Relaxed structures from a DFT study of Sc on Al's site next to Zr on Al's site in AlN (P63mc)

They can include metastable forms and reference structures, such as a clean host or a free molecule. Learned potentials proposed many of the starting structures, and made any amorphous part.

A periodic cell (Al148N150ScZr, charge +1), relaxed in DD-r2SCAN (23.6% exact exchange):
300
Lattice="15.468 0 0 -7.734 13.3956 0 0 0 14.8518" pbc="T T T"
Al 3.088 1.791 -0.001
Al -1.538 4.477 0.001
Al 1.547 4.46 -0.001
Al 7.722 4.481 0.002
Al 6.194 7.128 0.002
Al -6.173 12.506 0.001
N 1.544 9.65 1.842
N -0.153 12.589 1.842
N 0.003 1.789 1.89
N 3.085 1.79 1.89
N 6.16 1.816 1.887
N 9.275 1.787 1.894
N 12.396 1.816 1.889
N -1.544 4.465 1.892
N 1.546 4.458 1.89
N 4.635 4.463 1.889
N 7.729 4.469 1.895
N 10.827 4.467 1.892
N -3.094 7.144 1.892
N -0.014 7.105 1.89
N 3.105 7.107 1.887
N 6.187 7.14 1.895
N 9.28 7.145 1.891
N -4.642 9.825 1.892
N -1.541 9.828 1.893
N 4.638 9.82 1.894
N 7.735 9.824 1.892
N -6.187 12.507 1.892
N -3.135 12.512 1.89
N 6.223 12.508 1.889
N 3.217 12.575 1.916
Zr 1.525 11.598 2.409
Al 1.545 0.895 2.476
Al 4.624 0.903 2.476
Al 13.931 0.9 2.477
Al 7.692 0.96 2.482
Al 10.86 0.965 2.494
Al 0 3.571 2.476
Al 3.091 3.571 2.476
Al 6.177 3.59 2.48
Al 9.278 3.587 2.48
Al 12.381 3.591 2.482
Al -1.559 6.236 2.482
Al 1.546 6.234 2.476
Al 4.649 6.235 2.48
Al 7.736 6.254 2.48
Al 10.824 6.254 2.475
Al -3.103 8.926 2.475
Al -0.04 8.859 2.483
Al 3.13 8.862 2.482
Al 6.198 8.922 2.48
Al 9.281 8.928 2.475
Al -4.661 11.608 2.482
Al -1.63 11.612 2.483
Al 4.718 11.603 2.494
Al 7.753 11.607 2.482
N 1.546 0.893 4.367
N 4.639 0.894 4.367
N 7.732 0.893 4.371
N 10.828 0.902 4.38
N 13.918 0.892 4.371
N -0.001 3.573 4.367
N 3.093 3.573 4.367
N 6.185 3.575 4.37
N 9.279 3.572 4.37
N 12.374 3.576 4.372
N -1.55 6.251 4.371
N 1.546 6.251 4.368
N 4.641 6.25 4.37
N 7.734 6.252 4.368
N 10.826 6.253 4.365
N -3.092 8.932 4.365
N 0 8.929 4.369
N 3.092 8.93 4.371
N 6.185 8.931 4.37
N 9.281 8.93 4.365
N -4.643 11.609 4.371
N -1.549 11.612 4.369
N 4.647 11.608 4.38
N 7.736 11.609 4.372
N 1.542 11.608 4.465
Al 0.001 1.788 4.952
Al 3.09 1.788 4.953
Al 6.178 1.794 4.959
Al 9.279 1.793 4.967
Al 12.381 1.795 4.966
Al -1.546 4.465 4.956
Al 1.546 4.462 4.953
Al 4.637 4.464 4.956
Al 7.732 4.469 4.954
Al 10.826 4.47 4.954
Al -3.097 7.144 4.953
Al -0.003 7.134 4.96
Al 3.095 7.134 4.959
Al 6.188 7.142 4.954
Al 9.281 7.145 4.952
Al -4.643 9.822 4.953
Al -1.552 9.822 4.96
Al 1.545 9.786 5.005
Al 4.645 9.82 4.967
Al 7.736 9.822 4.954
Al -6.187 12.505 4.956
Al -3.105 12.507 4.96
Al -0.034 12.522 5.005
Al 3.126 12.522 4.994
Al 6.198 12.505 4.966
N 0 1.787 6.84
N 3.093 1.787 6.841
N 6.186 1.787 6.845
N -1.547 4.466 6.843
N 1.546 4.466 6.841
N 4.638 4.465 6.843
N 7.732 4.466 6.842
N 10.826 4.467 6.841
N -3.095 7.146 6.841
N -0.001 7.146 6.846
N 3.093 7.144 6.846
N 6.186 7.144 6.842
N 9.28 7.145 6.841
N -4.641 9.823 6.841
N -1.546 9.825 6.848
N 7.734 9.823 6.841
N -6.187 12.504 6.843
N -3.094 12.503 6.846
N 9.28 1.784 6.857
N 12.372 1.787 6.854
N 1.545 9.819 6.875
N 4.637 9.826 6.857
N -0.006 12.505 6.875
N 3.099 12.507 6.871
N 6.185 12.502 6.854
Al 1.546 0.895 7.427
Al 4.636 0.895 7.429
Al 7.728 0.901 7.445
Al 13.925 0.896 7.429
Al 0 3.572 7.427
Al 3.092 3.572 7.427
Al 6.185 3.575 7.428
Al 9.28 3.579 7.427
Al 12.373 3.578 7.427
Al 1.546 6.248 7.429
Al 4.641 6.25 7.428
Al -1.55 6.251 7.427
Al 7.734 6.253 7.425
Al 10.826 6.253 7.427
Al -3.098 8.929 7.429
Al -0.008 8.925 7.445
Al 3.097 8.923 7.445
Al 6.191 8.928 7.427
Al 9.281 8.929 7.427
Al -4.644 11.608 7.427
Al -1.556 11.607 7.445
Al 7.738 11.607 7.427
Al 10.829 0.897 7.454
Al 1.55 11.612 7.452
Al 4.643 11.61 7.454
N 1.546 0.894 9.315
N 4.637 0.895 9.317
N 7.728 0.895 9.329
N 13.925 0.897 9.313
N 0 3.573 9.315
N 3.092 3.572 9.316
N 6.186 3.574 9.316
N 9.28 3.578 9.313
N 12.373 3.578 9.313
N 1.546 6.249 9.317
N -1.55 6.252 9.314
N 4.64 6.251 9.316
N 7.734 6.252 9.314
N 10.826 6.253 9.316
N -3.096 8.93 9.317
N -0.004 8.929 9.33
N 3.091 8.926 9.329
N 6.191 8.928 9.314
N 9.281 8.93 9.316
N -4.642 11.608 9.314
N -1.551 11.609 9.33
N 7.737 11.607 9.314
N 10.827 0.888 9.351
N 1.551 11.613 9.353
N 4.635 11.613 9.351
Al 0.003 1.789 9.901
Al 3.091 1.788 9.901
Al 6.178 1.792 9.903
Al 9.272 1.799 9.897
Al 12.386 1.796 9.895
Al -1.546 4.467 9.897
Al 1.546 4.463 9.901
Al 4.638 4.465 9.899
Al 7.731 4.469 9.898
Al 10.827 4.469 9.9
Al -3.096 7.144 9.9
Al -0.002 7.137 9.9
Al 3.093 7.135 9.903
Al 6.188 7.141 9.898
Al 9.28 7.145 9.9
Al -4.643 9.823 9.901
Al -1.555 9.82 9.905
Al 1.544 9.816 9.911
Al 4.646 9.811 9.897
Al 7.736 9.822 9.9
Al -6.186 12.504 9.897
Al -3.102 12.506 9.9
Al -0.009 12.506 9.911
Al 6.201 12.509 9.895
Al 3.092 12.503 9.953
N 0.003 1.789 11.792
N 3.091 1.788 11.791
N 6.177 1.791 11.791
N 9.264 1.806 11.777
N 12.393 1.803 11.776
N -1.542 4.469 11.785
N 1.546 4.463 11.791
N 4.637 4.464 11.789
N 7.728 4.47 11.787
N 10.826 4.468 11.791
N -3.095 7.144 11.791
N -0.002 7.133 11.786
N 3.092 7.135 11.791
N 6.188 7.138 11.787
N 9.279 7.145 11.791
N -4.642 9.824 11.791
N -1.555 9.82 11.792
N 1.541 9.81 11.808
N 4.648 9.8 11.777
N 7.735 9.823 11.791
N -6.183 12.506 11.785
N -3.105 12.508 11.787
N -0.015 12.506 11.808
N 6.21 12.512 11.776
N 3.091 12.502 11.907
Al 10.829 0.967 12.343
Al 4.704 11.575 12.343
Al 1.547 0.894 12.374
Al 4.633 0.896 12.374
Al 7.726 0.911 12.363
Al 13.927 0.897 12.371
Al 0 3.574 12.374
Al 3.092 3.572 12.373
Al 6.183 3.579 12.372
Al 9.273 3.591 12.376
Al 12.381 3.588 12.372
Al -1.551 6.248 12.372
Al 1.545 6.245 12.374
Al 4.643 6.246 12.372
Al 7.734 6.252 12.374
Al 10.826 6.254 12.376
Al -3.102 8.926 12.377
Al -0.019 8.91 12.365
Al 3.104 8.916 12.363
Al 6.198 8.916 12.375
Al 9.282 8.929 12.376
Al -4.646 11.609 12.372
Al -1.575 11.605 12.365
Al 1.498 11.583 12.388
Al 7.75 11.609 12.372
N 10.831 1.093 14.209
N 4.815 11.513 14.209
N 1.547 0.894 14.267
N 4.635 0.896 14.268
N 7.729 0.915 14.256
N 13.918 0.892 14.268
N 0 3.573 14.267
N 3.092 3.573 14.265
N 6.183 3.581 14.264
N 9.263 3.613 14.267
N 12.39 3.615 14.261
N -1.554 6.249 14.262
N 1.546 6.247 14.267
N 4.645 6.245 14.264
N 7.735 6.253 14.265
N 10.826 6.259 14.266
N -3.102 8.927 14.269
N -0.037 8.887 14.252
N 3.109 8.916 14.256
N 6.213 8.897 14.267
N 9.285 8.927 14.266
N 1.403 11.527 14.317
N -4.647 11.606 14.262
N -1.604 11.601 14.252
N 7.778 11.603 14.261
Sc 3.149 12.536 14.675
Al 6.171 1.803 14.846
Al 9.262 1.844 14.845
Al 12.4 1.85 14.847
Al 4.636 4.464 14.85
Al 10.827 4.479 14.848
Al -3.097 7.142 14.849
Al -0.013 7.116 14.848
Al 3.1 7.123 14.846
Al 9.28 7.145 14.85
Al 1.518 9.725 14.795
Al -4.645 9.823 14.849
Al -1.561 9.816 14.841
Al 4.68 9.78 14.845
Al 7.745 9.818 14.847
Al -3.126 12.508 14.849
Al -0.101 12.529 14.795
Al 6.254 12.495 14.847
Al 0.004 1.789 14.85

A periodic cell (Al148N150ScZr, net moment 1 μB), relaxed in DD-r2SCAN (23.6% exact exchange):
300
Lattice="15.468 0 0 -7.734 13.3956 0 0 0 14.8518" pbc="T T T"
Al 0 1.79 0
Al 3.086 1.791 0
Al 6.172 1.801 0.002
Al 4.646 4.445 0.003
Al -1.55 4.461 0.004
Al 1.544 4.462 0
Al 7.727 4.472 0.001
Al -0.039 7.107 -0.001
Al 6.2 7.134 0.001
Al 9.28 7.143 -0.001
Al -4.659 9.827 0.002
Al 4.699 9.82 0.004
Al 7.749 9.824 0
Al -6.173 12.51 0.004
Al -3.121 12.512 0.003
N 0 1.788 1.892
N 3.091 1.789 1.892
N 6.184 1.786 1.895
N 9.278 1.79 1.896
N 12.377 1.794 1.896
N -1.546 4.466 1.895
N 1.546 4.469 1.892
N 4.639 4.461 1.895
N 7.73 4.466 1.894
N 10.827 4.466 1.892
N -3.095 7.145 1.892
N -0.006 7.141 1.894
N 3.098 7.145 1.889
N 6.189 7.138 1.896
N 9.28 7.144 1.892
N -4.644 9.827 1.894
N -1.552 9.822 1.895
N 4.654 9.814 1.913
N 7.74 9.825 1.895
N -6.183 12.507 1.895
N -3.096 12.505 1.896
N 0.002 12.498 1.889
N 6.192 12.501 1.893
N 1.539 9.802 2.045
N 3.103 12.518 2.06
Al 1.545 0.896 2.477
Al 4.637 0.895 2.477
Al 7.735 0.895 2.479
Al 10.831 0.918 2.513
Al 13.919 0.893 2.476
Al -0.001 3.572 2.477
Al 3.092 3.572 2.477
Al 6.188 3.571 2.479
Al 9.278 3.575 2.476
Al 12.374 3.576 2.479
Al -1.554 6.246 2.481
Al 4.647 6.245 2.481
Al 7.737 6.249 2.477
Al 1.546 6.252 2.479
Al 10.826 6.25 2.475
Al -3.103 8.93 2.479
Al -0.037 8.908 2.528
Al 3.13 8.915 2.54
Al 6.202 8.923 2.484
Al 9.282 8.929 2.477
Al -4.642 11.611 2.48
Al -1.55 11.61 2.482
Al 1.55 11.627 2.549
Al 4.656 11.602 2.521
Al 7.739 11.61 2.479
N 1.547 0.895 4.367
N 4.638 0.895 4.366
N 7.733 0.892 4.373
N 10.828 0.915 4.401
N 13.921 0.894 4.37
N 0 3.574 4.366
N 3.092 3.573 4.367
N 6.187 3.572 4.368
N 9.279 3.576 4.368
N 12.375 3.577 4.369
N 4.64 6.249 4.37
N -1.548 6.251 4.37
N 1.546 6.254 4.371
N 7.736 6.25 4.367
N 10.827 6.252 4.366
N -3.097 8.93 4.369
N -0.016 8.92 4.403
N 3.106 8.922 4.411
N 6.194 8.926 4.376
N 9.283 8.929 4.367
N -4.641 11.609 4.368
N -1.548 11.609 4.374
N 1.533 11.612 4.424
N 4.657 11.6 4.407
N 7.738 11.61 4.369
Al 0 1.787 4.95
Al 6.184 1.787 4.949
Al -3.098 12.505 4.95
Al 3.092 1.787 4.951
Al 9.277 1.794 4.962
Al 12.379 1.794 4.963
Al -1.547 4.465 4.952
Al 1.546 4.464 4.951
Al 4.64 4.462 4.951
Al 7.734 4.466 4.951
Al 10.827 4.466 4.951
Al -3.096 7.144 4.953
Al -0.005 7.135 4.969
Al 3.096 7.133 4.971
Al 6.191 7.14 4.953
Al 9.282 7.144 4.951
Al -4.643 9.824 4.952
Al -1.557 9.824 4.967
Al 1.542 9.818 4.966
Al 4.655 9.819 4.98
Al 7.74 9.824 4.952
Al -6.185 12.505 4.951
Al -0.009 12.507 4.976
Al 3.099 12.51 4.951
Al 6.197 12.505 4.963
N 0.002 1.789 6.838
N 3.092 1.787 6.84
N 6.182 1.788 6.837
N 9.278 1.791 6.848
N 12.378 1.79 6.85
N -1.546 4.465 6.842
N 1.546 4.463 6.839
N 4.639 4.463 6.84
N 7.733 4.466 6.84
N 10.827 4.467 6.841
N -3.095 7.144 6.842
N 6.19 7.14 6.84
N 9.281 7.144 6.841
N -4.641 9.824 6.841
N 7.739 9.823 6.839
N -6.185 12.505 6.839
N -3.098 12.505 6.837
N 6.194 12.506 6.85
N -0.002 7.14 6.854
N 3.094 7.137 6.855
N -1.552 9.822 6.852
N 1.545 9.819 6.859
N 4.645 9.819 6.865
N -0.005 12.505 6.862
N 3.094 12.504 6.85
Al 1.546 0.894 7.424
Al 4.638 0.895 7.423
Al 7.729 0.902 7.423
Al 10.828 0.896 7.425
Al 13.925 0.898 7.425
Al -0.001 3.572 7.425
Al 3.093 3.571 7.425
Al 6.187 3.572 7.423
Al 9.28 3.576 7.427
Al 12.373 3.576 7.427
Al -1.552 6.248 7.429
Al 1.545 6.244 7.429
Al 4.647 6.246 7.426
Al 7.736 6.25 7.426
Al 10.826 6.251 7.427
Al -3.1 8.928 7.428
Al -0.003 8.929 7.434
Al 3.093 8.926 7.433
Al 6.198 8.925 7.425
Al 9.282 8.929 7.426
Al -4.642 11.61 7.424
Al -1.557 11.611 7.424
Al 1.55 11.609 7.433
Al 4.644 11.615 7.425
Al 7.74 11.608 7.424
N 1.546 0.895 9.314
N 4.637 0.895 9.312
N 7.728 0.905 9.303
N 10.827 0.896 9.318
N 13.925 0.9 9.309
N -0.001 3.573 9.315
N 3.092 3.572 9.315
N 6.187 3.573 9.312
N 9.281 3.577 9.314
N 12.372 3.577 9.314
N -1.553 6.249 9.316
N 1.543 6.244 9.313
N 4.649 6.245 9.311
N 7.737 6.25 9.315
N 10.826 6.251 9.317
N -3.1 8.927 9.315
N -0.003 8.929 9.329
N 3.093 8.923 9.326
N 6.201 8.923 9.307
N 9.282 8.928 9.315
N -4.643 11.609 9.312
N -1.562 11.609 9.304
N 1.547 11.607 9.339
N 4.646 11.615 9.315
N 7.742 11.606 9.309
Al 0.001 1.788 9.901
Al 3.091 1.787 9.9
Al 6.182 1.79 9.897
Al 9.275 1.791 9.892
Al 12.378 1.79 9.893
Al -1.549 4.463 9.9
Al 1.545 4.461 9.902
Al 4.642 4.461 9.898
Al 7.733 4.465 9.9
Al 10.826 4.466 9.902
Al -3.097 7.143 9.902
Al -0.004 7.134 9.893
Al 3.097 7.125 9.883
Al 6.192 7.142 9.9
Al 9.281 7.144 9.901
Al -4.644 9.825 9.899
Al -1.559 9.828 9.891
Al 1.547 9.813 9.908
Al 4.657 9.821 9.871
Al 7.739 9.823 9.9
Al -6.186 12.504 9.898
Al -3.102 12.506 9.898
Al -0.022 12.516 9.866
Al 3.105 12.51 9.905
Al 6.201 12.51 9.884
N 4.669 9.813 11.744
N -0.046 12.529 11.735
N 0.002 1.79 11.791
N 3.089 1.789 11.79
N 6.175 1.792 11.785
N 9.267 1.793 11.776
N 12.385 1.794 11.776
N -1.547 4.463 11.788
N 1.545 4.462 11.793
N 4.64 4.456 11.786
N 7.73 4.466 11.789
N 10.826 4.465 11.792
N -3.096 7.145 11.793
N -0.005 7.128 11.78
N 3.1 7.109 11.764
N 6.19 7.14 11.79
N 9.281 7.144 11.791
N -4.646 9.827 11.788
N -1.566 9.833 11.776
N 1.552 9.802 11.83
N 7.74 9.825 11.79
N -6.183 12.508 11.786
N -3.107 12.51 11.786
N 3.109 12.507 11.811
N 6.216 12.516 11.762
Al -0.045 8.909 12.344
Al 3.152 8.892 12.297
Al 1.499 11.645 12.275
Al 4.692 11.593 12.332
Al 1.545 0.895 12.375
Al 4.634 0.897 12.374
Al 7.722 0.904 12.365
Al 10.827 0.929 12.367
Al 13.923 0.895 12.371
Al -0.003 3.572 12.376
Al 3.093 3.571 12.374
Al 6.186 3.572 12.374
Al 9.276 3.575 12.378
Al 12.375 3.574 12.377
Al -1.555 6.243 12.374
Al 1.546 6.247 12.368
Al 4.651 6.235 12.37
Al 7.736 6.249 12.377
Al 10.825 6.25 12.378
Al -3.107 8.931 12.376
Al 6.201 8.926 12.381
Al 9.281 8.93 12.377
Al -4.645 11.612 12.375
Al -1.564 11.618 12.367
Al 7.745 11.612 12.374
N 1.336 11.702 14.102
N 10.824 1.046 14.224
N 3.269 8.799 14.17
N -0.154 8.857 14.22
N 4.834 11.537 14.181
N 1.546 0.898 14.268
N 4.63 0.9 14.269
N 7.707 0.931 14.261
N 13.924 0.899 14.267
N 0 3.575 14.269
N 3.09 3.574 14.268
N 6.186 3.573 14.266
N 9.265 3.601 14.267
N 12.382 3.595 14.266
N -1.568 6.23 14.265
N 4.67 6.209 14.262
N 7.739 6.249 14.267
N 1.544 6.256 14.268
N 10.822 6.251 14.267
N -3.135 8.926 14.266
N 6.23 8.905 14.272
N 9.282 8.926 14.267
N -4.646 11.611 14.267
N -1.601 11.613 14.264
N 7.782 11.609 14.265
Al 9.27 1.819 14.846
Al 12.378 1.818 14.849
Al 10.824 4.467 14.849
Al -3.105 7.142 14.849
Al 3.138 7.071 14.847
Al -1.61 9.824 14.848
Zr 1.633 9.824 14.82
Sc 3.114 12.441 14.826
Al 6.248 12.503 14.845
Al -0.091 12.555 14.842

A periodic cell (Al148N150ScZr, charge -1, net moment 2 μB), relaxed in DD-r2SCAN (23.6% exact exchange):
300
Lattice="15.468 0 0 -7.734 13.3956 0 0 0 14.8518" pbc="T T T"
Al -0.001 1.785 0.001
Al 6.186 1.787 0
Al 9.278 1.787 0.003
Al 12.374 1.787 -0.001
Al 4.64 4.465 0
Al 7.733 4.465 0.003
Al 10.826 4.465 0
Al 6.186 7.142 0.003
Al 9.28 7.144 0
Al 1.539 9.819 0.031
Al 7.734 9.824 -0.001
Al -6.189 12.503 0.001
Al 6.187 12.503 0.005
N -0.002 1.782 1.89
N 3.089 1.784 1.886
N 6.182 1.789 1.887
N 9.277 1.786 1.893
N 12.375 1.785 1.885
N -1.551 4.45 1.874
N 1.545 4.451 1.878
N 4.64 4.46 1.887
N 7.732 4.464 1.892
N 10.824 4.463 1.888
N -3.102 7.14 1.874
N -0.007 7.123 1.873
N 3.098 7.125 1.863
N 6.185 7.142 1.893
N 9.277 7.143 1.888
N -4.656 9.828 1.874
N -1.569 9.829 1.873
N 4.653 9.829 1.872
N 7.733 9.826 1.885
N -6.192 12.503 1.89
N -3.107 12.508 1.878
N -0.015 12.517 1.863
N 3.104 12.511 1.872
N 6.187 12.503 1.894
N 1.53 9.815 1.964
Al 1.544 0.892 2.474
Al 4.636 0.895 2.471
Al 7.727 0.895 2.482
Al 10.829 0.896 2.476
Al 13.918 0.892 2.477
Al -0.003 3.569 2.472
Al 3.093 3.568 2.471
Al 6.184 3.571 2.477
Al 9.278 3.571 2.479
Al 12.371 3.568 2.471
Al -1.562 6.234 2.458
Al 1.553 6.241 2.452
Al 4.639 6.245 2.482
Al 10.824 6.249 2.475
Al 7.732 6.25 2.479
Al -3.117 8.927 2.458
Al -0.06 8.896 2.494
Al 3.129 8.903 2.462
Al 6.19 8.93 2.476
Al 9.275 8.931 2.471
Al -4.645 11.609 2.472
Al -1.553 11.621 2.452
Al 4.636 11.607 2.477
Al 7.731 11.608 2.477
Al 1.541 11.655 2.462
N -1.593 6.19 4.332
N 1.569 6.22 4.331
N 3.263 8.831 4.309
N -3.17 8.922 4.332
N -1.563 11.645 4.331
N 1.545 11.807 4.309
N 1.544 0.892 4.365
N 4.633 0.903 4.36
N 7.714 0.924 4.372
N 10.841 0.93 4.361
N 13.921 0.892 4.368
N -0.003 3.563 4.365
N 3.098 3.561 4.36
N 6.187 3.572 4.366
N 9.277 3.576 4.367
N 12.364 3.564 4.358
N 4.657 6.219 4.372
N 7.735 6.247 4.367
N 10.818 6.246 4.365
N -0.229 8.799 4.36
N 6.226 8.924 4.361
N 9.268 8.926 4.358
N -4.65 11.612 4.365
N 4.637 11.608 4.371
N 7.732 11.61 4.368
Al 9.278 1.789 4.949
Al 1.552 4.449 4.948
Al 10.826 4.463 4.948
Al -0.022 7.034 4.907
Al -3.095 7.144 4.935
Al 6.188 7.141 4.949
Al 9.278 7.144 4.948
Sc 1.548 9.825 4.906
Al -1.654 9.86 4.907
Al -3.106 12.516 4.948
Al -0.001 1.781 4.952
Al 3.089 1.784 4.951
Al 6.177 1.795 4.954
Al 12.378 1.794 4.954
Al -1.562 4.438 4.952
Al 4.642 4.452 4.954
Al 7.732 4.464 4.95
Al 3.107 7.119 4.96
Al -4.672 9.824 4.952
Al 4.685 9.808 4.958
Al 7.742 9.824 4.954
Al -6.193 12.505 4.952
Al -0.015 12.528 4.96
Al 3.102 12.549 4.958
Al 6.184 12.501 4.955
N 0.001 1.778 6.842
N 3.09 1.785 6.842
N 6.182 1.794 6.848
N 9.28 1.795 6.847
N 12.382 1.794 6.845
N -1.572 4.411 6.842
N 1.571 4.414 6.838
N 4.644 4.458 6.848
N 7.733 4.465 6.843
N 10.824 4.464 6.843
N -0.012 6.861 6.771
N -3.094 7.145 6.837
N 6.194 7.14 6.847
N 9.278 7.143 6.843
N -4.7 9.829 6.842
N 4.725 9.826 6.848
N 7.744 9.827 6.845
N -1.799 9.955 6.771
N -6.194 12.508 6.842
N -3.127 12.55 6.838
N 6.194 12.507 6.846
N 3.138 12.575 6.848
N 3.101 7.137 6.861
N -0.003 12.514 6.861
N 1.845 9.996 6.988
Zr 0.039 8.953 7.05
Al 1.546 0.893 7.426
Al 4.631 0.912 7.432
Al 7.731 0.905 7.434
Al 10.841 0.927 7.438
Al 13.921 0.893 7.427
Al 0 3.564 7.421
Al 3.105 3.556 7.432
Al 6.19 3.574 7.431
Al 9.278 3.577 7.427
Al 12.362 3.56 7.435
Al -1.575 6.185 7.432
Al 1.568 6.189 7.429
Al 4.649 6.243 7.434
Al 7.736 6.247 7.427
Al 10.825 6.25 7.421
Al -3.165 8.939 7.432
Al 6.223 8.926 7.438
Al 9.264 8.927 7.435
Al -4.648 11.614 7.421
Al 4.643 11.611 7.427
Al 7.734 11.61 7.427
Al -1.59 11.66 7.429
Al 3.204 8.935 7.477
Al 1.606 11.704 7.477
N 1.548 0.894 9.318
N 4.639 0.9 9.324
N 7.732 0.906 9.326
N 10.834 0.911 9.331
N 13.922 0.896 9.32
N 0.001 3.571 9.316
N 3.098 3.568 9.324
N 6.19 3.574 9.322
N 9.281 3.577 9.319
N 12.372 3.574 9.326
N -1.551 6.244 9.321
N 1.557 6.242 9.321
N 4.651 6.244 9.326
N 7.738 6.25 9.319
N 10.828 6.252 9.315
N -3.102 8.931 9.321
N 6.205 8.928 9.331
N 9.281 8.928 9.326
N -4.642 11.612 9.316
N -1.55 11.624 9.321
N 4.644 11.612 9.327
N 7.736 11.61 9.32
N 0.016 8.94 9.353
N 3.143 8.915 9.364
N 1.557 11.661 9.364
Al 0.001 1.787 9.9
Al 3.092 1.786 9.907
Al 6.186 1.791 9.906
Al 9.282 1.792 9.907
Al 12.38 1.792 9.91
Al -1.544 4.465 9.904
Al 1.548 4.462 9.903
Al 4.643 4.463 9.906
Al 7.735 4.467 9.905
Al 10.827 4.468 9.903
Al -3.091 7.146 9.898
Al 3.101 7.138 9.914
Al 6.193 7.143 9.907
Al 9.283 7.143 9.903
Al 0.006 7.162 9.882
Al -4.64 9.826 9.904
Al -1.529 9.821 9.882
Al 1.562 9.833 9.858
Al 4.661 9.827 9.924
Al 7.742 9.826 9.91
Al -6.187 12.504 9.9
Al -3.096 12.506 9.903
Al -0.002 12.513 9.914
Al 3.106 12.52 9.924
Al 6.19 12.505 9.901
N 0.001 1.785 11.791
N 3.092 1.786 11.795
N 6.186 1.789 11.795
N 9.281 1.791 11.796
N 12.378 1.789 11.798
N -1.546 4.463 11.793
N 1.548 4.46 11.793
N 4.642 4.463 11.795
N 7.734 4.466 11.795
N 10.826 4.467 11.793
N -3.095 7.144 11.79
N 0.002 7.14 11.789
N 3.097 7.14 11.806
N 6.191 7.143 11.796
N 9.281 7.143 11.793
N -4.643 9.826 11.793
N -1.55 9.828 11.789
N 1.561 9.832 11.783
N 4.653 9.828 11.812
N 7.738 9.826 11.798
N -6.188 12.504 11.791
N -3.098 12.507 11.793
N -0.003 12.508 11.806
N 3.103 12.512 11.812
N 6.192 12.506 11.792
Al 1.546 0.893 12.377
Al 4.64 0.895 12.376
Al 7.734 0.897 12.378
Al 10.829 0.9 12.382
Al 13.923 0.894 12.378
Al 0 3.57 12.374
Al 3.094 3.572 12.376
Al 6.188 3.573 12.379
Al 9.281 3.574 12.38
Al 12.374 3.575 12.376
Al 1.544 6.249 12.371
Al 4.644 6.249 12.378
Al -1.544 6.253 12.367
Al 7.735 6.251 12.38
Al 10.828 6.252 12.375
Al -3.091 8.933 12.367
Al 0.011 8.937 12.351
Al 3.091 8.936 12.375
Al 6.193 8.929 12.382
Al 9.282 8.93 12.376
Al -4.642 11.612 12.374
Al -1.55 11.609 12.371
Al 1.55 11.605 12.375
Al 4.648 11.614 12.383
Al 7.735 11.612 12.378
N 1.545 0.892 14.266
N 4.639 0.896 14.264
N 7.733 0.9 14.263
N 10.825 0.899 14.268
N 13.921 0.892 14.267
N -0.001 3.567 14.261
N 3.095 3.57 14.264
N 6.188 3.573 14.268
N 9.279 3.573 14.269
N 12.371 3.572 14.263
N -1.551 6.248 14.258
N 1.545 6.245 14.26
N 4.646 6.248 14.263
N 7.734 6.25 14.269
N 10.824 6.249 14.263
N -3.099 8.929 14.258
N 0.002 8.932 14.262
N 3.088 8.934 14.277
N 6.191 8.926 14.268
N 9.278 8.928 14.263
N -4.646 11.612 14.261
N -1.554 11.612 14.26
N 1.546 11.603 14.277
N 4.646 11.613 14.266
N 7.733 11.611 14.267
Al 3.092 1.786 14.85
Al -1.548 4.462 14.842
Al 1.545 4.461 14.845
Al -3.096 7.143 14.84
Al -0.002 7.142 14.838
Al 3.094 7.138 14.836
Al -4.644 9.825 14.842
Al -1.55 9.824 14.838
Al 4.644 9.826 14.844
Al -3.099 12.504 14.845
Al -0.005 12.507 14.836
Al 3.097 12.505 14.844
